DFT (PBEsol) gives Fe6Co2NiSi3 [Imm2, no. 44] an energy of mixing from Fe2CoSi and Fe2NiSi in the F-43m structure of -1.442 meV/atom, a Poisson's ratio (Hill average) of 0.315, a longitudinal speed of sound in a polycrystal of 6.842 km/s, a transverse speed of sound in a polycrystal of 3.554 km/s and an elastic Debye temperature of 537.8 K. DFT (PBEsol) predicts that Fe6CoNi2Si3 [Imm2] has an energy of mixing from Fe2CoSi and Fe2NiSi in the F-43m structure of -1.447 meV/atom, a Poisson's ratio (Hill average) of 0.338, a longitudinal speed of sound in a polycrystal of 6.571 km/s, a transverse speed of sound in a polycrystal of 3.250 km/s and an elastic Debye temperature of 492.5 K.